DFT-r2SCAN gives triclinic Sn3TeSeS2 (P-1) an electronic DOS in a window of about ±0.4 eV centered on the Fermi energy of 0.337 states/eV per atom. DFT-PBEsol gives tetragonal WInO4 (I4_1/a) an electronic DOS in a window of about ±0.4 eV centered on the Fermi energy of 0.388 states/eV per atom. vdW-DF3-opt2 gives tetragonal W3Mo (P4/mmm) an electronic DOS in a window of about ±0.4 eV centered on the Fermi energy of 0.533 states/eV per atom. MS1 gives a neutral Bi vacancy in Hf6PtBi (Pm-3) (32-atom cell) an electronic DOS in a window of about ±0.4 eV centered on the Fermi energy of 0.933 states/eV per atom. rVV10 gives a neutral tellurium-on-titanium antisite defect in rhombohedral Ti3VTe8 (R-3m) (24-atom supercell) an electronic DOS in a window of about ±0.4 eV centered on the Fermi energy of 0.599 states/eV per atom, an electron spin polarization in an energy window around E_F of 26.40 %, a total magnetic moment per cell of 3.01 μ_B and a maximum local spin moment of 1.607 μ_B. optB88-vdW gives Co2AlSi2 (P-3m1) an electronic DOS in a window of about ±0.4 eV centered on the Fermi energy of 0.329 states/eV per atom. r2SCAN+SOC predicts that a boron substitutional on carbon (next to 6 Ti) in rhombohedral Zr2WTi2C5 (R-3m) (site fraction 1/20) has an electronic DOS in a window of about ±0.4 eV centered on the Fermi energy of 0.235 states/eV per atom. DFT-HSE06 gives a zirconium substitutional on tantalum (4-fold site) in orthorhombic Ta10Ge5Si (F222) (site fraction 1/20) an electronic DOS in a window of about ±0.4 eV centered on the Fermi energy of 0.269 states/eV per atom. HSEsol predicts that a platinum substitutional on iridium in cubic Ir3Sn7 (Im-3m) (site fraction 1/12) has an electronic DOS in a window of about ±0.4 eV centered on the Fermi energy of 0.218 states/eV per atom. DFT-r2SCAN gives a chromium substitutional on manganese in cubic TiTaMn4 (F-43m) (site fraction 1/16) (remark: doubtful: the cells may be in different spin or electronic states, so their differences needn't come from the stated change) an electronic DOS in a window of about ±0.4 eV centered on the Fermi energy of 0.823 states/eV per atom, an electron spin polarization in an energy window around E_F of -0.66 %, a total magnetic moment per cell of 16.12 μ_B and a maximum local spin moment of 2.540 μ_B. TM gives Zr5Ga4 (P63/mcm) an electronic DOS in a window of about ±0.4 eV centered on the Fermi energy of 0.898 states/eV per atom. r2SCAN+rVV10 gives CaMn3V4O12 (Im-3) an electronic DOS in a window of about ±0.4 eV centered on the Fermi energy of 0.343 states/eV per atom, an electron spin polarization in an energy window around E_F of 99.94 % and a maximum local spin moment of 3.729 μ_B. DFT-PBEsol gives a germanium substitutional on tungsten in beta-WP2 (site fraction 1/12) an electronic DOS in a window of about ±0.4 eV centered on the Fermi energy of 0.255 states/eV per atom. r2SCAN+rVV10 predicts that a neutral Ag vacancy (next to 6 Ag and 6 Al) in Ag3Al5 (P2/m) (32-atom cell) has an electronic DOS in a window of about ±0.4 eV centered on the Fermi energy of 0.296 states/eV per atom. r2SCAN+SOC gives Ta3NbW2Ru2 (Pmm2) an electronic DOS in a window of about ±0.4 eV centered on the Fermi energy of 0.479 states/eV per atom. mBEEF gives ZrPt6Cu (P4/mmm) an electronic DOS in a window of about ±0.4 eV centered on the Fermi energy of 0.771 states/eV per atom. DFT-HSE06 predicts that Ga substituting for In in InSn (P-6m2) (1 in 18) (remark: doubtful) has an electronic DOS in a window of about ±0.4 eV centered on the Fermi energy of 0.437 states/eV per atom. DFT-HSE06 gives Zr substituting for W in TiTa6W (Pm-3) (1 in 4) an electronic DOS in a window of about ±0.4 eV centered on the Fermi energy of 0.662 states/eV per atom. SG4 predicts that a zirconium substitutional on gallium in V2GaC MAX phase (site fraction 1/8) has an electronic DOS in a window of about ±0.4 eV centered on the Fermi energy of 0.605 states/eV per atom. r2SCAN+SOC predicts that an arsenic substitutional on antimony in hexagonal Ti10Al3Sb3 (P-62m) (site fraction 1/6) has an electronic DOS in a window of about ±0.4 eV centered on the Fermi energy of 0.766 states/eV per atom. DFT-r2SCAN gives cubic Nb6WRh (Pm-3) an electronic DOS in a window of about ±0.4 eV centered on the Fermi energy of 0.942 states/eV per atom. r2SCAN+SOC predicts that tetragonal La2Ir3PdAl4 (P-4m2) has an electronic DOS in a window of about ±0.4 eV centered on the Fermi energy of 0.595 states/eV per atom. DFT-PBEsol predicts that Y3Sc5N8 (Cm) has an electronic DOS in a window of about ±0.4 eV centered on the Fermi energy of 0.044 states/eV per atom. r2SCAN+SOC predicts that a lanthanum substitutional on barium in tetragonal BaMg2AgGa (I4mm) (site fraction 1/5) has an electronic DOS in a window of about ±0.4 eV centered on the Fermi energy of 0.640 states/eV per atom. DFT-PBEsol predicts that rhombohedral Ca2Rh3Pt (R-3m) has an electronic DOS in a window of about ±0.4 eV centered on the Fermi energy of 0.848 states/eV per atom. DFT-PBEsol predicts that a scandium substitutional on calcium in orthorhombic CaTi2O4 (Cmcm) (site fraction 1/6) has an electronic DOS in a window of about ±0.4 eV centered on the Fermi energy of 0.447 states/eV per atom. DFT-PBEsol predicts that tetragonal BaCaTa2O6 (P4/mmm) has an electronic DOS in a window of about ±0.4 eV centered on the Fermi energy of 0.251 states/eV per atom. DFT (LDA) gives neutral carbon in an interstitial position in rhombohedral In3Te (R-3m) (28-atom supercell) an electronic DOS in a window of about ±0.4 eV centered on the Fermi energy of 0.385 states/eV per atom. r2SCAN+rVV10 gives a neutral nickel-on-platinum antisite defect in tetragonal Fe2CoPt2Ni3 (P4mm) (32-atom supercell) an electronic DOS in a window of about ±0.4 eV centered on the Fermi energy of 0.631 states/eV per atom, an electron spin polarization in an energy window around E_F of -51.29 %, a total magnetic moment per cell of 44.86 μ_B and a maximum local spin moment of 3.312 μ_B. optB88-vdW gives a sodium substitutional on zirconium in orthorhombic ZrPd3Ge2 (Pmc2_1) (site fraction 1/4) an electronic DOS in a window of about ±0.4 eV centered on the Fermi energy of 0.477 states/eV per atom. DFT-HSE06 gives tetragonal NbMo5Pt2 (P-4m2) an electronic DOS in a window of about ±0.4 eV centered on the Fermi energy of 0.719 states/eV per atom. DFT (LDA) gives Co2PdNi (P3m1) (remark: doubtful: the average over energy may be far from the value at the Fermi level itself, and can even change the other way) an electronic DOS in a window of about ±0.4 eV centered on the Fermi energy of 1.187 states/eV per atom.